DFT results

Formula; Symmetry; Method; Width of hyperbolic range [eV]; Mean interband ε2 from 800 to 2500 nm
Ca3YGa4; P4/mmm; r2SCAN; 0.00; 23
Al1 Pt7 Si2; I4/mmm; r2SCAN; 0.00; 42
ordered LaGe₁.₅Si₀.₅; Imm2; r2SCAN; 0.00; 42
Mg1 Ni2 Pr2; P4/mbm; r2SCAN; 0.00; 47
Ni3Ge2; Pnma; r2SCAN; 0.00; 43
Ni1 Ta2; Fmmm; r2SCAN; 0.00; 48
RhPdBi; P4/nmm; r2SCAN; 0.05; 40
Hf4 Pt1 Zn3; Pmm2; r2SCAN; 0.00; 44
Ga4 Ir3 Mg1 Sr2; P4̄m2; r2SCAN; 0.00; 44
Hf4 In1 Zn3; Pmmm; r2SCAN; 0.00; 36
In2 Ir2 Mg1; Immm; r2SCAN; 0.00; 25
CaRhAs2; Cmcm; r2SCAN; 0.00; 28
Au1 La1 Sc1; P4/nmm; r2SCAN; 0.00; 22
Al17 Au3 La5; I4mm; r2SCAN; 0.00; 51
Hf2NbAg; P4/mmm; r2SCAN; 0.00; 40
Pd1 Rh1; P3m1; r2SCAN; 0.00; 92